Simulation summary

We ran MACE-MPA-0 (machine-learned potential) on Li4Mn4PAs3 (space group Amm2) (remark: without LO-TO splitting) and found that its top zone-centre optical mode is 356 1/cm.

We ran r2SCAN on TiMo3N4 (space group P2/m) and found that its theoretical band gap is 0.00 eV.